Calculated properties

1. triclinic HgSc2SeTe3 (P1, #1): LDA (remark: doubtful: it includes the strain energy of another functional's geometry) formation energy per atom -0.72 eV per atom